Calculations on the vanadium molybdenum tantalum selenide VMo₂TaSe₈ (space group P3m1, trigonal) (+0.75% [112̄0] uniaxial strain) with r²SCAN+rVV10 yield an average transverse strain of -0.167 %.